Computed values

monoclinic ZrTi<sub>3</sub>S<sub>2</sub>O<sub>6</sub> in C2/m; PBE+U (remark: doubtful: the cell and its end members may not have kept one structure); energy of mixing from ZrTi3O8 and ZrTi3S8 in the Cmmm structure 176.5 meV/atom